Computed values

According to optPBE-vdW, a (112̄0)-oriented Co₃Ru surface (P6̄m2) (5.1 Å film) has a net spin moment of 1.26 μB/atom.
According to r²SCAN, a (010)-oriented MoLaO₄ surface (C2/c) (17.2 Å film) has a net spin moment of 0.17 μB/atom.
According to BEEF-vdW, SnVTiTaS₈ (P2/m) has a net spin moment of 0.15 μB/atom.
At the OFR2 level, a film, in (101̄1) orientation, of Rh₂Cr₂C (about 9 Å thick (on the ordered crystal's own axes)) (remark: doubtful) shows a net spin moment of 0.17 μB/atom.